First-principles data

Calculations on CaAgAu2 intermetallic (P4/mmm, #123) with r2SCAN yield a per-atom electron population of the occupied Ag(4d) states of 9.9, a centre of gravity of the occupied Ag 4d states with respect to the Fermi energy of -4.58 eV, a per-atom electron population of the occupied Au(5d) states of 9.8 and a centre of gravity of the occupied Au 5d states with respect to the Fermi energy of -4.29 eV.
Calculations on Ba2ErCu4O8 (Cmmm) with HSE06 (remark: 4f moments left out) yield a max. abs. magnetic moment per Cu atom (within atomic spheres) of 0.68 μB.
Calculations on KYP2O7 (P21/c, #14) with r2SCAN yield a hole effective mass perpendicular to the ab plane of 3.0 m_0, a hole eff. mass (b direction) of 7.0 m_0 and a m_h* (∥ a) of 13 m_0.
Calculations on the potassium promethium terbium sulfide K3Pm2TbS6 (C2/m, #12) with HSE06 (remark: 4f levels left out) yield a calculated direct band gap of 3.51 eV.
With r2SCAN, we obtain for the strontium bismuth vanadium oxide Sr2BiV3O11 (P-1, #2) a bulk/shear modulus ratio of 2.30, a P-wave velocity V_P of 4.78 km s⁻¹, a transverse speed of sound of 2.51 km s⁻¹, a Debye velocity of 2.80 km s⁻¹, a Debye temp. of 343 K and an amorphous limit of the lattice thermal conductivity of 0.92 W/mK.
With r2SCAN, we obtain for ZnSbF5 (P21/c, #14) an avg. Bader charge (Zn) of 1.54 e, an avg. Bader charge (Sb) of 2.28 e and an avg. Bader charge (F) of -0.76 e.
With r²SCAN shifted to the HSE06 gap, we obtain for Sr3H5At (Cmcm, #63) a photon energy at which the direct absorption coefficient reaches 1 μm⁻¹ of 3.84 eV, a calculated excess of the optical onset over the energy gap of 0.62 eV, a photon energy at which the direct absorption coefficient reaches 10 μm⁻¹ of 4.18 eV, a direct absorption coefficient at 589 nm of 0.00 per μm and a theoretical maximum power conversion efficiency of a 0.5 μm thick solar cell from direct absorption of 0.2 %.
Calculations on the calcium lanthanum bismuth oxide CaLaBiO (P4/nmm, #129) with r²SCAN+rVV10 yield a CIE L* of 65, a redness (a*) of 0.00, a b* value of -9 and a metric chroma C*_ab of 9.
Calculations on the manganese tantalum oxide MnTa2O6 (Pbcn, #60) with r²SCAN+U yield a second-order elastic constant C11 of 225 GPa, a second-order elastic constant C12 of 115 GPa, a second-order elastic constant C13 of 126 GPa, a second-order elastic constant C22 of 212 GPa, a second-order elastic constant C23 of 96.4 GPa and a second-order elastic constant C33 of 277 GPa.
Calculations on the cesium cobalt osmium phosphide CsCoOsP2 (I-4m2, #119) with r2SCAN yield an interband imaginary permittivity ε″ at 0.5 eV of 5.0, an interband imaginary permittivity ε″ at 0.75 eV of 4.1, an interband imaginary permittivity ε″ at 1 eV of 5.1, an interband imaginary permittivity ε″ at 1.25 eV of 7.2, an interband imaginary permittivity ε″ at 1.5 eV of 8.9 and an interband imaginary permittivity ε″ at 2 eV of 13.
Calculations on the uranium iron boride UFeB4 (Pbam, #55) with r2SCAN yield an unsigned on-site spin magnetic moment (U, w/ SOC) of 0.97 μB, an unsigned on-site spin magnetic moment (Fe, w/ SOC) of 1.43 μB and a spin contribution to the total magnetic moment with SOC of 2.52 μB per formula unit.
Calculations on Li6Au5Zn (C2/m) with r2SCAN yield an ω_p of 6.78 eV, a r.m.s. Fermi speed of 10.2 ×10⁵ m/s, a resistivity–mean free path product (ρλ) of 11.7 ×10⁻¹⁶ Ω m², a ħω_p,min of 6.02 eV, a largest principal plasma frequency of 7.24 eV and a ρλ product along the best axis of 10.8 ×10⁻¹⁶ Ω m².
Calculations on the barium chromium nitride BaCrN3 (P21/m, #11) with r2SCAN yield a bulk resistivity times mean free path along the axis where the product is largest of 184 ×10⁻¹⁶ Ω m² and a transport spin polarisation of 100 %.
With r2SCAN, we obtain for Ti3Ru4In (R-3m) a N_3d(E_F) of Ti in states/(eV·Ti atom) of 0.55, a N_4d(E_F) of Ru in states/(eV·Ru atom) of 0.47, a N_5s(E_F) of In in states/(eV·In atom) of 0.088 and a N_5p(E_F) of In in states/(eV·In atom) of 0.41.
Calculations on stannite Ag2CdGeSe4 with GW (G0W0 from HSE06) yield a quasiparticle residue at the top of the valence band of 0.77 and a Z(CBM) of 0.79.
Calculations on C6H4Cl2CuN2S (P21/m, #11) with HSE06 yield a calculated direct band gap of 2.71 eV.